DFT results

Q: What does DFT-HSE06 give for Eu2SF2 (P-3m1)?
A: The calculated band gap is 2.18 eV.